Compound	Space group	Theory	Remark	ΔH_mix relative to InO (I4/mmm) and AlO (I4/mmm) [meV atom⁻¹]
ordered Al₀.₅In₀.₅O	I4mm, #107	SCAN	-	-43.78
ordered Al₀.₇₅In₀.₂₅O	Amm2, #38	SevenNet-l3i5 (machine-learned potential)	doubtful: the cell and its end members may not have kept one structure	-33.77